{"formula": "RbK2P", "sg": "Fm-3m", "case": "(110) surface, 14.0 Å film", "xc": "DFT-HSE06", "calculated energy band gap [eV]": 0.76}
{"formula": "LiMgInO3", "sg": "Imm2", "case": "(010) surface, 4.3 Å film", "xc": "DFT-HSE06", "calculated energy band gap [eV]": 3.50}
{"formula": "GdCu", "sg": "Pm-3m", "case": "(110) surface, 7.3 Å film", "xc": "DFT-PBEsol", "calculated energy band gap [eV]": 0.00}
{"formula": "TiHf2Mg3N6", "sg": "C2/m, No. 12", "case": "(100)-oriented surface, 6.6 Å thick film", "xc": "DFT-HSE06", "calculated energy band gap [eV]": 1.86}
{"formula": "TiCu4", "sg": "Pnma", "case": "(001) surface, 19.2 Å film", "xc": "DFT-PBEsol", "calculated energy band gap [eV]": 0.00}
{"formula": "CaAgSb", "sg": "Pnma", "case": "(010) surface, 6.8 Å film", "xc": "HSE12", "calculated energy band gap [eV]": 1.05}
{"formula": "SiGe2", "sg": "C2221", "xc": "GAM", "calculated energy band gap [eV]": 0.65}
{"formula": "HgCu2GeS3Te", "sg": "Cm, No. 8", "xc": "BEEF-vdW", "remark": "doubtful: the gap is so narrow that the bands may be crossed or inverted", "calculated energy band gap [eV]": 0.09}
{"formula": "Cu5Rh2", "sg": "C2/c, No. 15", "xc": "DFT-HSE06", "calculated energy band gap [eV]": 0.00}
{"formula": "CuAg2Au5", "sg": "I4/mmm, No. 139", "case": "(100)-oriented surface, 10.0 Å thick film", "xc": "HISS", "calculated energy band gap [eV]": 0.00}
{"formula": "La2GeI2", "sg": "R-3m, No. 166", "xc": "HSE06+D3", "calculated energy band gap [eV]": 0.75}
{"formula": "Ir8Cu", "sg": "I4/mmm", "case": "(110) surface, 17.2 Å film", "xc": "DFT-HSE06", "calculated energy band gap [eV]": 0.00}
{"formula": "Pd5Se4", "sg": "P21/c", "xc": "DFT-r2SCAN", "calculated energy band gap [eV]": 0.00}
{"formula": "PtNiTa5Ti", "sg": "Pmm2, No. 25", "xc": "DFT-HSE06", "calculated energy band gap [eV]": 0.00}
{"formula": "SnPb3Se4", "case": "slab model of the (110) surface, ~12 Å slab cut parallel to the {100} planes of the cubic parent structure", "xc": "DFT-HSE06", "calculated energy band gap [eV]": 1.15}
{"formula": "Sc5GeS5", "case": "slab model of the (100) surface, roughly 11 angstroms thick, using the ordered phase's crystallographic axes", "xc": "DFT-HSE06", "calculated energy band gap [eV]": 0.00}
{"formula": "Mg4Pt2Ag", "sg": "R-3m", "case": "(0001) surface, 14.2 Å film", "xc": "DFT-r2SCAN", "calculated energy band gap [eV]": 0.00}
{"formula": "CdPdCe", "sg": "P-62m, No. 189", "xc": "DFT-HSE06", "calculated energy band gap [eV]": 0.00}
{"formula": "tetragonal calcium dichloride", "xc": "HSEsol", "calculated energy band gap [eV]": 6.70, "measured": "CaCl2 (Pnnm): band gap = 10.5 eV (single crystal, XPS and quantum yield)"}
{"formula": "SnLi2Na2O4", "sg": "P-1, No. 2", "xc": "HSE12", "calculated energy band gap [eV]": 4.33}
{"formula": "In4Pd5Hf", "sg": "P4/mmm, No. 123", "xc": "HISS", "calculated energy band gap [eV]": 0.00}
{"formula": "MoIr3Al2", "sg": "P4/mmm", "case": "(110) surface, 6.1 Å film", "xc": "DFT-HSE06", "calculated energy band gap [eV]": 0.00}
{"formula": "AgPt4", "sg": "I4/m, No. 87", "xc": "HISS+SOC", "calculated energy band gap [eV]": 0.00}
{"formula": "ScCa2SbO6", "sg": "P2_1/c, No. 14", "case": "(010)-oriented surface, 11.3 Å thick film", "xc": "DFT-HSE06", "calculated energy band gap [eV]": 4.07}